Calculated properties

When Nb2O5 (phase not stated) is measured, the ionisation energy is 7.79 eV. Within HSE06@PBE, the (010) surface of Nb2O5 [Pmmn] (6.4 Å film) is found to have an ionization energy of 6.96 eV.